Ti4AuIn3 (P4/mmm, No. 123), Sn_In (site 2 of 2), 1 out of 12 by r2SCAN → cell length a 2.971 Å, lattice parameter c 16.65 Å, average distance from the dopant site to its 12 nearest neighbors 2.991 Å, volume change per atom 0.019 %